Q: What does r2SCAN give for an O atom (neighbours Ga at 1.84 Å (which has 4 O), Ga at 1.88 Å (4 O), Zn at 1.96 Å (5 O); H at 2.25 Å; 2.25 Å from the defect) at interstitial H (charge 0; as H on metal; nearest metals Zn at 1.6 Å, In at 2.2 Å, Ga at 2.5 Å, Ga at 3.1 Å and Ga at 3.2 Å) in amorphous multicomponent oxide with In, Ga and Zn cations in a mole ratio of 1:3:2 (remark: a learned potential made the glass; the structure isn't a minimum in HSE06; this form is never the stable one in HSE06)?
A: The spin-up minus spin-down s-electron count in the atomic PAW sphere is 0.002 electrons and the atomic p spin population (PAW sphere) is 0.108 electrons.

Task: estimate the r2SCAN result for an O atom (neighbours Ga at 1.89 Å (which has 4 O), In at 2.10 Å (5 O), In at 2.11 Å (4 O); 3.02 Å from the defect) at an O vacancy (charge +1; the missing O was bonded to 1 In and 2 Ga; nearest metals In at 1.8 Å, Ga at 1.8 Å, Ga at 2.8 Å, Ga at 3.2 Å and Zn at 3.6 Å) in amorphous InGaZnO4 of low density (4.75 g/cm³) (remark: a learned potential made the glass; this form is never the stable one in HSE06).
Answer: spin-up minus spin-down s-electron count in the atomic PAW sphere 0.009 electrons and atomic p spin population (PAW sphere) 0.053 electrons

Q: What does LAK on r²SCAN geometries give for an H atom (neighbours In at 1.91 Å (which has 3 O), Zn at 1.99 Å (4 O), Zn at 2.07 Å (4 O); nearest O at 2.47 and 2.48 Å) at an O vacancy holding one H (charge 0; as H on metal; the missing O was bonded to 3 In; nearest metals In at 2.0 Å, In at 2.0 Å, In at 2.7 Å, In at 3.4 Å and In at 3.5 Å) in amorphous In-Zn oxide (In:Zn = 2:1) (remark: a learned potential made the glass; it may ionize in a larger cell; this form is never the stable one in HSE06)?
A: The spin-up minus spin-down s-electron count in the atomic PAW sphere is 0.011 electrons.

Task: estimate the HSE06 on r²SCAN geometries result for a Zn atom (neighbours O at 1.89, 1.90, 1.95 and 2.34 Å; nearest metal Zn at 3.05 Å; 4.89 Å from the defect) at an O vacancy (charge +1; the missing O was bonded to 2 Ga and 2 Zn; nearest metals Zn at 1.9 Å, Ga at 2.0 Å, Ga at 2.5 Å, Zn at 2.6 Å and Zn at 3.1 Å) in amorphous Ga-Zn oxide (Ga:Zn = 1:1) (remark: a learned potential made the glass; this form is never the stable one in HSE06).
Answer: spin-up minus spin-down s-electron count in the atomic PAW sphere 0.003 electrons, atomic p spin population (PAW sphere) 0.002 electrons and d-projected spin population within the atomic PAW sphere 0.001 electrons